## hexagonal Cu6GeMoS8 in P6_3mc
r²SCAN results
CBM effective mass: 6.90 m_e

## monoclinic Ba3Ga2As4 in C2/c
r2SCAN+rVV10 results
CBM effective mass: 0.49 m_e

## monoclinic Na2ThSnTe4 in P2/m
r2SCAN+rVV10 results
CBM effective mass: 0.78 m_e

## trigonal AgCuZnF6 in P-31c
r²SCAN results
CBM effective mass: 13.00 m_e

## monoclinic YbBeF4 in P2_1/c
r²SCAN results
CBM effective mass: 0.55 m_e

## trigonal RaMg2Sb2 in P-3m1
r2SCAN+rVV10 results
CBM effective mass: 0.35 m_e

## tetragonal SrCa2AsN in P4/mmm
r²SCAN results
CBM effective mass: 0.25 m_e

## monoclinic RbBiP2S6 in P2_1
r2SCAN+rVV10 results
CBM effective mass: 5.10 m_e

## hexagonal La3MnInS7 in P6_3
r²SCAN results
CBM effective mass: 4.90 m_e

## tetragonal MgBeS2 in P-4m2
r²SCAN results
CBM effective mass: 0.47 m_e

## tetragonal PmCuOS in P4/nmm
r²SCAN results
CBM effective mass: 0.40 m_e

## triclinic C13H11CoNO6 in P-1
r2SCAN+rVV10 results
CBM effective mass: 24.00 m_e

## TaMnIrGa in F-43m
r²SCAN results
CBM effective mass: 0.33 m_e

## monoclinic K3La2CeS6 in C2/m
r2SCAN+rVV10 results
CBM effective mass: 1.20 m_e

## monoclinic C13H16O in Cc
r2SCAN+rVV10 results
CBM effective mass: 2.70 m_e

## monoclinic AgAsO3 in C2/m
r²SCAN results
CBM effective mass: 0.30 m_e